Cd in Al at 600 K by r2SCAN -> free energy of grain boundary segregation -0.363 eV, solute segregation energy at the strongest trapping site -0.544 eV, volume increase per atom of solute in solid solution 7.15 Å3